Computed values

r²SCAN+rVV10 run on Y2BiO2 (001)/Ce2N2Se (01-11) interface (remark: this method failed a lab check: work of separation) finished: interfacial work of separation = 1.96 J/m^2
r²SCAN+rVV10 run on SnTe (100)/Sr2ZnN2 (001) interface finished: interfacial work of separation = 0.797 J/m^2, shortest interatomic distance across the interface = 2.08 Å, interface dipole = 2.12 eV
r²SCAN+rVV10 run on Ho (10-11)/TiSi (001) interface finished: interfacial work of separation = 2.99 J/m^2, shortest interatomic distance across the interface = 2.79 Å, work function difference (Ho minus TiSi) = -0.721 eV
r²SCAN run on 4H-SiC–a-Ta0.8Ti0.2O2.4 interface (remark: a learned potential made the glass) finished: mass density of the insulator = 6.13 g/cm3, ε_inf (insulator) = 3.99
r²SCAN+rVV10 run on orthorhombic BaSnS3 in #62 finished: average volume per atom = 24.4 Å³ per atom
r²SCAN+rVV10 run on Ba2SnO4 (001)/TiO2 (100) [P4_2/mnm] interface finished: interfacial work of separation = 0.390 J/m^2, shortest interatomic distance across the interface = 3.01 Å, interface dipole = -1.41 eV
r²SCAN+rVV10 with HSE06 band edges run on YSF (0001) with a SrMg2N2 (0001) overlayer finished: Ev(SrMg2N2) - Ev(YSF) = 1.61 eV, Ec(SrMg2N2) - Ec(YSF) = 1.02 eV
r²SCAN+rVV10 with HSE06 band edges run on BaO (100) with a LiC (101) overlayer finished: Ev(LiC) - Ev(BaO) = -1.20 eV, Ec(LiC) - Ec(BaO) = 0.215 eV
r²SCAN+rVV10 run on Cu (100)/K2S (110) interface, fit 3 (remark: this method failed a lab check: work of separation) finished: interfacial work of separation = 0.821 J/m^2
HSE06 with r²SCAN's spin-orbit shift run on PtSe2/HfS2 heterobilayer finished: computed band gap of HfS2 = 2.01 eV, computed band gap of PtSe2 = 1.74 eV
r²SCAN+rVV10 run on BaO (100)/P (010) interface finished: interfacial work of separation = 0.469 J/m^2, shortest interatomic distance across the interface = 3.54 Å, interface dipole = -1.28 eV
r²SCAN with HSE06 band edges run on a-ZrO2/Sc3Mg interface (remark: a learned potential made the glass; doubtful) finished: p-type SBH = 4.36 eV
r²SCAN+rVV10 run on Ni3P (100)/Li3TaO4 (001) interface, fit 2 finished: shortest interatomic distance across the interface = 1.89 Å, interface dipole = 0.998 eV
r²SCAN+rVV10 run on Ni2In3 (0001)/GaP (111)B interface (remark: this method failed a lab check: work of separation) finished: interfacial work of separation = 1.72 J/m^2
r²SCAN+rVV10 run on Al (111)/Sr4P2O (001) interface (remark: this method failed a lab check: work of separation) finished: interfacial work of separation = 1.19 J/m^2
r²SCAN+rVV10 run on NbSb2 (20-1)/YAlO3 (001) interface (remark: this method failed a lab check: work of separation) finished: interfacial work of separation = 0.631 J/m^2